First-principles data

According to r²SCAN, a missing silicon atom near the interface of pseudomorphic Si₀.₅Ge₀.₅ on Si(001) (4.8 Å into Si from interface 1, 4-fold Si-coordinated site) (remark: one site in one model; the same calculation in HSE06 missed its lab check) has a defect transition level (0/-1) above E_V of Si₀.₅Ge₀.₅ of 0.04 eV and a defect transition level (-1/-2) above E_V of Si₀.₅Ge₀.₅ of 0.14 eV. According to HISS, O_i near the SiO₂/Si₀.₅Ge₀.₅(001) interface, Si₀.₅Ge₀.₅ strained to Si (d = 3.7 Å into a-SiO₂ (interface 2), coordination 1 O + 1 Si for charge 0 and 2 Si for charge -2) (remark: one site in one model; one charge is only metastable; not converged with the cell's size; its depth differs with its charge; the same calculation in HSE06 missed its lab check) has a defect transition level (0/-2) above E_V of Si₀.₅Ge₀.₅ of -0.18 eV and a defect transition level (-1/-2) above E_V of Si₀.₅Ge₀.₅ of -0.11 eV.